Formula & Symmetry & Case & Theory & Remark & Highest power factor over relaxation time (300 K) [×10¹⁰ W/(m K² s)] & Highest power factor over relaxation time (600 K) [×10¹⁰ W/(m K² s)] & Highest power factor over relaxation time (900 K) [×10¹⁰ W/(m K² s)] \\
\hline
RuP$_{3}$ & P$\bar{1}$, #2 & hole transport & r2SCAN + spin-orbit coupling & The undoped crystal's own electrons and holes change the coefficient by 10 μV/K or more up to 10¹⁸ per cm³ at 900 K, and the second set's often at heavier doping and lower temperature too. Those values hang on the gap, and on giving electrons and holes the same relaxation time. r2SCAN usually makes a gap too narrow. HSE06 gives these bands a gap of 1.91 eV & 9.9 & 20 & 27 \\
K$_{2}$Pb$_{2}$Ge$_{2}$O$_{7}$ & P$\bar{3}$, #147 & electron transport & r2SCAN + spin-orbit coupling & - & 6.9 & 21 & 36 \\
InGeS$_{3}$ & P$\bar{3}$1m, #162 & electron transport & r2SCAN + spin-orbit coupling & - & 1.9 & 5.1 & 11 \\
Y2CH2 & P-3m1 & electrons & r2SCAN + spin-orbit coupling & The undoped crystal's own electrons and holes change the coefficient by 10 μV/K or more up to 10²¹ per cm³ at 300 K, up to 10²¹ at 600 K and up to 10²¹ at 900 K, and the second set's often at heavier doping and lower temperature too. Those values hang on the overlap, and on giving electrons and holes the same relaxation time. r2SCAN can close a real gap. HSE06 gives these bands no gap & 5.5 & 19 & 33 \\
SrGeV2O8 & C2/c & holes & HSE06 + spin-orbit coupling & - & 10 & 16 & 18 \\
BaAl$_{2}$GeS$_{6}$ & P1, #1 & electron transport & HSE06 + spin-orbit coupling & - & 18 & 31 & 39 \\
KNbF$_{6}$ (potassium hexafluoroniobate) & P4$_{2}$/mcm, #132 & electron transport & r2SCAN + spin-orbit coupling & The electrons are so heavy that they may hop rather than move in bands, which the calculation assumes & 2.4 & 1.5 & 1.0 \\
La$_{3}$CuGeS$_{7}$ & P6$_{3}$, #173 & electron transport & HSE06 + spin-orbit coupling & - & 6.8 & 14 & 20 \\